{"formula": "SrTe", "sg": "#194", "case": "external pressure of 1.5 GPa", "xc": "r2SCAN meta-GGA", "static dielectric constant": 10.1}
{"formula": "BaTiN2", "sg": "I-42d", "xc": "r2SCAN+D3(BJ)-ATM", "static dielectric constant": 21.2}
{"formula": "Cs2NaInH6", "sg": "Fm-3m", "xc": "PBEsol+D3(BJ)-ATM", "static dielectric constant": 9.7}
{"formula": "ilmenite-type SnCaO3", "case": "(0001) biaxial strain, ε = +1%", "xc": "r2SCAN meta-GGA", "static dielectric constant": 10.4, "expt.": "unstrained SnCaO3 (perovskite, Pnma): static permittivity 14 (ceramic, 293 K, at 1 MHz)"}